Calculated properties

formula  system  method  remark  result
methylated amorphous SiO2 (a model of SiOCH), with 2.8 Si-CH3 and 1.4 OH per nm²  reaction CF3C2H4SH → C3H4F3S* + H* (by S-H scission, opening one of the surface's Si-O bonds), 1.45 nm² cell  r2SCAN+rVV10  this method missed its lab check on barriers; one patch of a glass that a learned potential made; the slab may have a lower form  activation barrier (from the adsorbed state) 1.44 eV; transition-state energy (relative to the separated reactants) 0.70 eV
clean Ge(001)-2×1  reaction SiHCl3(g) → SiCl3* + H* (dissociative adsorption) at neighbouring atoms of two dimers in one row (bare Ge and bare Ge), 2.56 nm² cell  RPBE//r2SCAN+rVV10  r2SCAN+rVV10 missed its lab check on barriers  activation barrier (from the adsorbed state) 0.48 eV; transition-state energy (relative to the separated reactants) 0.73 eV; reverse barrier 1.30 eV; overall barrier (largest rise from any state to a later one) 0.73 eV
Si(100)-(2×1) slab fully H-capped at the dimers, one H per dimer atom  etch step (*Si)2(*SiH)SiH + HF(g) + H2O(g) → (*Si)(*SiH)SiHF + *SiH + H2O(g) (HF breaking the Si-Si back bond, with H2O as the proton's relay), in-plane supercell area: 1.18 nm2  RPBE//r2SCAN+rVV10  r2SCAN+rVV10 missed its lab check on barriers  activation barrier (from the adsorbed state) 1.62 eV; transition-state energy (relative to the separated reactants) 1.57 eV; reverse barrier (from the adsorbed products) 1.56 eV
bare Ru(0001)  reaction HfI4 → HfI3* + I*, 1.01 nm² cell  optB88-vdW//r2SCAN+rVV10  r2SCAN+rVV10 missed its lab check on barriers; other bonds change too  activation barrier (from the adsorbed state) 0.04 eV; transition-state energy (relative to the separated reactants) -4.64 eV
β-Si₃N₄(0001) surface with 6.0 NH₂/nm² and 6.0 NH/nm²  reaction Ru(chd)(CO)3 → Ru(chd)(CO)2* + CO (neutral ligand's displacement; chd = 1,3-cyclohexadiene), 1.50 nm² simulation cell  HSE06-D3(BJ)//r2SCAN+rVV10  not checked against measurements; a lower path may exist  activation barrier (from the adsorbed state) 1.58 eV; transition-state energy (relative to the separated reactants) 0.94 eV; reverse barrier (from the adsorbed products) 0.67 eV; overall barrier (largest rise from any state to a later one, desorption included) 1.58 eV
H-terminated GaN(0001)-(2×2) with N adatoms  reaction GeH4(g) + H* → GeH3* + H2(g) (exchange with a surface group; the molecule's H atom bonds to the surface group's H atom, and the rest of the molecule stays on the surface) at a surface N adatom, 1.05 nm² simulation cell  ωB97M-V//r2SCAN+rVV10  not checked against measurements  activation barrier (from the adsorbed state) 1.95 eV; transition-state energy (relative to the separated reactants) 1.60 eV; reverse barrier (from an intermediate) 2.80 eV; overall barrier (largest rise from any state to a later one, desorption included) 1.95 eV
non-crystalline HfO₂ with 6.7 surface OH groups per square nanometer  reaction SiMe2(tBu)(NMe2) → SiMe2(tBu)* + NMe2* (with further changes of bonds; SiMe2(tBu)(NMe2) = (tert-butyl)(dimethylamino)dimethylsilane), 1.19 nm² periodic slab model  HSE06-D3(BJ)//r2SCAN+rVV10  r2SCAN+rVV10 missed its lab check on barriers; a lower path may exist; one patch of a glass that a learned potential made  activation barrier (from the adsorbed state) 2.14 eV; transition-state energy (relative to the separated reactants) 0.81 eV
bare Mo(110)  reaction Ru(EtCp)(NC4H4) → C11H12NRu* + H* (by C-H scission; Ru(EtCp)(NC4H4) = (ethylcyclopentadienyl)(pyrrolyl)ruthenium), 1.12 nm² cell  RPBE//r2SCAN+rVV10  r2SCAN+rVV10 missed its lab check on barriers; the adsorbed molecule has a nearly broken bond  activation barrier (from the adsorbed state) 0.54 eV
H-covered Si(001)-2×1, with one P atom just under the site  reaction GeH4(g) + H* → GeH3* + H2(g) (exchange with a surface group; the molecule's Ge atom gives one of its own H atoms to the leaving group, and takes the surface's) at a surface Si atom, 2.36 nm² simulation cell  HSE06-D3(BJ)//r2SCAN+rVV10  not checked against measurements; its electronic state is in doubt; the saddle covers only part of the step  activation barrier (from the adsorbed state) 2.17 eV; transition-state energy (relative to the separated reactants) 1.86 eV; overall barrier (largest rise from any state to a later one, desorption included) 2.17 eV
Si(110) with H termination away from the reaction site  reaction Si2H5* → SiH* + SiH4(g) (elimination from an adsorbed fragment; the group's SiH3 leaves with one of its own H atoms) at two bonded surface atoms (Ge-Si2H5 and Ge-H), 1.25 nm² simulation cell  r2SCAN+rVV10  not checked against measurements; no saddle was found  activation barrier 2.07 eV
non-crystalline Al₂O₃ with 7.2 surface OH groups per square nanometer  reaction OH* + OctSH → C8H17S* + H2O (OctSH = 1-octanethiol), 2.22 nm² periodic slab model  rev-vdW-DF2//r2SCAN+rVV10  r2SCAN+rVV10 missed its lab check on barriers; a lower path may exist; one patch of a glass that a learned potential made; the slab has a lower form  activation barrier (from the adsorbed state) 1.08 eV; transition-state energy (relative to the separated reactants) -0.08 eV
Cu (111), bare  reaction Mo(MeCp)(CO)2(NO) → C8H6MoNO3* + H* (by C-H scission; Mo(MeCp)(CO)2(NO) = dicarbonyl(methylcyclopentadienyl)(nitrosyl)molybdenum), 0.88 nm² periodic slab model  optB88-vdW//r2SCAN+rVV10  r2SCAN+rVV10 missed its lab check on barriers; a lower path may exist  activation barrier (from the adsorbed state) 1.59 eV; transition-state energy (relative to the separated reactants) 0.79 eV